First-principles data

crystal	symmetry	method	average volume per atom [Å³ per atom]
InZnPtBa	R3m, #160	DFT (r2SCAN)	26.6
Ga₂Ir₃Ba	P6/mmm, #191	DFT (r2SCAN)	18.4